Computed values

MACE-MPA-0 (machine-learned potential) gives Ga₂InBAs₄ (space group Cm) a Voigt–Reuss–Hill shear modulus of 29.21 GPa, a VRH-averaged elastic modulus E of 76.03 GPa, a Poisson's ratio (Voigt–Reuss–Hill average) of 0.301, a Vickers hardness predicted by an empirical model of 4.411 GPa, a longitudinal wave velocity of the polycrystalline aggregate of 4.455 km/s and a transverse sound velocity vt of the polycrystalline aggregate of 2.376 km/s. PET-OMAD-S (machine-learned potential) predicts that InVNbC (space group P-3m1) has a Voigt–Reuss–Hill shear modulus of 89.08 GPa, a VRH-averaged elastic modulus E of 222.5 GPa, an elastic stiffness constant C11 of 259.6 GPa, an elastic stiffness constant C12 of 80.05 GPa, an elastic stiffness constant C13 of 98.55 GPa and an elastic stiffness constant C33 of 257.9 GPa. EAM (force field) gives Cu₅Pt₃Co (space group Fmm2) a Voigt–Reuss–Hill shear modulus of 49.46 GPa, a VRH-averaged elastic modulus E of 135.3 GPa, a maximum zone-centre vibrational frequency of the computational cell of 246.0 1/cm, an excess enthalpy over a mechanical mixture of I4/mmm Co₄Cu₅ and I4/mmm Pt₄Cu₅ of -17.54 meV/atom, a Poisson's ratio (Voigt–Reuss–Hill average) of 0.367 and a longitudinal wave velocity of the polycrystalline aggregate of 4.018 km/s. PET-MAD-S 1.6+D3(BJ) (machine-learned potential) gives HfCl₂Br₂ (space group P2/c) a Voigt–Reuss–Hill shear modulus of 6.69 GPa, a VRH-averaged elastic modulus E of 17.12 GPa and a Poisson's ratio (Voigt–Reuss–Hill average) of 0.279. rVV10 predicts that TiSn4Se10 (space group P-3m1) has a Voigt–Reuss–Hill shear modulus of 17.19 GPa, a VRH-averaged elastic modulus E of 44.30 GPa, an elastic stiffness constant C11 of 95.19 GPa, an elastic stiffness constant C12 of 28.03 GPa and an elastic stiffness constant C13 of 18.83 GPa. rVV10 predicts that Mn₂PbBr₆ (space group C2/m) has a Voigt–Reuss–Hill shear modulus of 8.66 GPa, a VRH-averaged elastic modulus E of 22.89 GPa, a maximum atom-resolved spin moment of 4.517 Bohr magnetons and a Poisson's ratio (Voigt–Reuss–Hill average) of 0.321. PET-MAD-S 1.6 (machine-learned potential) predicts that Pd8Bi3P (space group Cm) (remark: doubtful: it relaxed to a cell whose proportions differ from the given one's by over 8%) has a Voigt–Reuss–Hill shear modulus of 17.55 GPa, a VRH-averaged elastic modulus E of 50.16 GPa, a maximum zone-centre vibrational frequency of the computational cell of 341.1 1/cm, an excess enthalpy over a mechanical mixture of Cmc21 Pd₂P and Cmc21 Pd₂Bi of -17.28 meV/atom, a Poisson's ratio (Voigt–Reuss–Hill average) of 0.429 and a longitudinal wave velocity of the polycrystalline aggregate of 3.504 km/s. PET-OMAD-S (machine-learned potential) predicts that GaAl₂In₂P₄As (space group Imm2) has a Voigt–Reuss–Hill shear modulus of 34.92 GPa, a VRH-averaged elastic modulus E of 89.98 GPa, a maximum zone-centre vibrational frequency of the computational cell of 427.9 1/cm, an excess enthalpy over a mechanical mixture of Imm2 In₂Al₃P₄As and Imm2 In₂Ga₃P₄As of -3.399 meV/atom, a Poisson's ratio (Voigt–Reuss–Hill average) of 0.288 and a Vickers hardness predicted by an empirical model of 5.273 GPa.